{"formula": "Cs2PbZrO4", "sg": "Pmmn", "xc": "r2SCAN", "E_form [eV per atom]": -2.2}
{"formula": "ZrVCo", "sg": "Amm2", "xc": "r2SCAN", "electronic DOS at the Fermi energy [per eV per atom]": 0.79}
{"formula": "Co2Se", "sg": "Cmcm", "xc": "r2SCAN+rVV10", "reflectivity at 450 nm [%]": 51, "reflectivity at 550 nm [%]": 55, "reflectivity at 633 nm [%]": 56, "reflectivity at 650 nm [%]": 57}
{"formula": "GeSbS", "sg": "C2/m", "xc": "r2SCAN+rVV10", "absolute value of eQV_zz/h at the antimony nucleus [MHz]": 251, "highest pure quadrupole resonance frequency of antimony [MHz]": 73.6, "Vzz at the S nucleus [×10²¹ V/m²]": -15.2, "S-site field-gradient asymmetry parameter": 0.22, "absolute value of eQV_zz/h at the sulfur nucleus [MHz]": 25.6, "highest pure quadrupole resonance frequency of sulfur [MHz]": 12.9}